DFT results

r2SCAN+rVV10 gives Cs3AcV2S8 (P-3m1, no. 164) an energy separation ΔE to the next valence band of 0.00 eV.
r2SCAN+rVV10 predicts that K6OSe2 (P-3m1) has an energy separation ΔE to the next valence band of 0.00 eV.